Computed values

According to rev-vdW-DF2, BH3 adsorbed on bare TiN(100) (coverage 0.86 per nm², intact) has a closest bonding distance of adsorbate B to surface N of 1.54 Å.